First-principles data

| Formula | Space group | System | Functional | Remark | Highest zone-center phonon frequency [cm-1] | measured |
|---|---|---|---|---|---|---|
| YAuZn2Ge | I4mm | - | PET-OMat-S (machine-learned potential) | without LO-TO splitting | 216 | - |
| CaH₄O₂BrCl | Cm | - | PBEsol | without LO-TO splitting | 3433 | - |
| ordered Cd₀.₁₂₅Zn₀.₈₇₅S₀.₇₅Se₀.₂₅ | P3m1 | - | PET-OMAD-S (machine-learned potential) | without LO-TO splitting | 342 | - |
| MgAu₂SiTe₄ | I-42m | - | PET-OMat-S (machine-learned potential) | without LO-TO splitting | 322 | - |
| NiRu₃ | C2/m | - | MACE-MPA-0 (machine-learned potential) | without LO-TO splitting | 171 | - |
| Ti2CuAl3 | R-3m | +0.75% biaxial strain in the (11-20) plane | EAM (force field) | doubtful: it relaxed to a cell whose proportions differ from the given one's by over 8%; without LO-TO splitting | 428 | - |
| Lu₂CrO₆ | I-42m | lattice fixed to that of Lu₂MoO₆ | r²SCAN | without LO-TO splitting | 947 | - |
| Si₅C₃Ge₂ | I-4m2 | -1.6% equibiaxial strain in (001) | PET-OMAD-S (machine-learned potential) | without LO-TO splitting | 748 | - |
| Ba₂CuO₂F₂ | I4/mmm | [110], [001] shear strain component = +1.8% | PBEsol | without LO-TO splitting | 541 | - |
| MgRh₅ | P-62m | -1% equibiaxial strain in (0001) | MACE-MPA-0 (machine-learned potential) | without LO-TO splitting | 295 | - |
| Hf₂CdN | Cmcm | - | r²SCAN | without LO-TO splitting | 546 | - |
| BaB₂PbO₆ | R-3 | +3% equibiaxial strain in (10-10) | PBEsol | without LO-TO splitting | 1188 | - |
| ordered In₀.₅Ga₀.₂₅Al₀.₂₅Sb₀.₇₅As₀.₂₅ | P1 | +1% equibiaxial strain in (001) | PET-MAD-S 1.6 (machine-learned potential) | without LO-TO splitting | 320 | - |
| Ba₂AgAuO₄ | C2/m | [100], [001] shear strain component = +3.38% | HSE06 | without LO-TO splitting | 574 | - |
| TeO3 | Pnna | - | r²SCAN | without LO-TO splitting | 850 | - |
| TiCu3Zn4 | P4/mmm | - | PBEsol | without LO-TO splitting | 277 | - |
| Ta₂Si | I4/mcm | -1.5% equibiaxial strain in (001) | r²SCAN | without LO-TO splitting | 439 | - |
| Rb₂NbMnF₆ | Fm-3m | - | MACE-MPA-0 (machine-learned potential) | without LO-TO splitting | 354 | - |
| NiSn | P6₃/mmc | uniaxial [0001] strain of -0.75% | HSEsol | without LO-TO splitting | 282 | - |
| ordered Hg₀.₈Cd₀.₂Se₀.₂Te₀.₈ | R3m | [11-20], [0001] shear strain component = +2.4% | Stillinger-Weber (force field) | without LO-TO splitting | 201 | - |
| VAg | P4/nmm | - | PET-OMat-S (machine-learned potential) | without LO-TO splitting | 281 | - |
| Rh₂PtIn | P4/mmm | - | HSE06 | without LO-TO splitting | 224 | - |
| GaSeH | P1 | - | rVV10 | doubtful: the differences between the cells may be largely numerical noise or rounding; without LO-TO splitting | 4272 | - |
| In4As3Sb | P3m1 | - | PBEsol | without LO-TO splitting | 212 | - |
| WHfNbO₆ | P1 | lattice fixed to that of WHfTiO₆ | PBEsol | without LO-TO splitting | 927 | - |
| W | Pm-3n | uniaxial [110] strain of +0.5% | r²SCAN | without LO-TO splitting | 249 | - |
| BaZnAg3 | I4mm | - | PBEsol | without LO-TO splitting | 168 | - |
| B20 PdAl | - | - | r²SCAN | without LO-TO splitting | 339 | - |
| trigonal Se | P3₁21 | - | HSE06+D3 | without LO-TO splitting | 265 | highest zone-centre phonon 237 cm⁻¹ (trigonal, A1 mode, Raman scattering) |
| CaAgIn₂ | R3m | - | PBEsol | without LO-TO splitting | 172 | - |
| SiSSe | Cmmm | - | rev-vdW-DF2 | without LO-TO splitting | 571 | - |
| Sr₂PdTeO₆ | C2/m | - | PBEsol | without LO-TO splitting | 695 | - |